First-principles data

With r²SCAN, we obtain for an O atom (bonded to 2 In and 1 Zn; 2.74 Å from the defect) at interstitial H (charge -1; as a hydroxyl; nearest metals Ga at 2.4 Å, In at 2.6 Å, In at 2.8 Å, Ga at 2.8 Å and In at 2.8 Å) in low-density non-crystalline InGaZnO$_4$ (mass density 5.53 g/cm³) (remark: not checked against measurements; a learned potential made the glass; the structure isn't a minimum in HSE06; metals trap two of the electrons, and in HSE06 such forms are almost never as stable as charge +1; includes a lasting rearrangement of the glass; without the cell's charged background, about 0.2 eV higher per unit of positive charge; with the core hole its sign may differ) an initial-state ΔBE(O 1s) vs. the O mean in the defect-free film of -0.63 eV and a change in the atom's initial-state O 1s binding energy on introducing the defect of -0.38 eV.